DFT results

Q: What does rSCAN give for Y6Si3Te2S (C2/m) (remark: doubtful: it includes the strain energy of another functional's geometry)?
A: The formation energy from the elements is -1.34 eV per atom.

Task: estimate the LDA result for orthorhombic copper germanate (Pmma) (remark: not the ground state; doubtful: it includes the strain energy of another functional's geometry).
Answer: formation energy from the elements -1.40 eV per atom

Task: estimate the RPA@r2SCAN result for Sc2RuPd (Fm-3m).
Answer: formation energy from the elements -0.79 eV per atom

Task: estimate the r²SCAN result for Mg4ZnCd3Ga4 (P-43m).
Answer: formation energy from the elements 0.00 eV per atom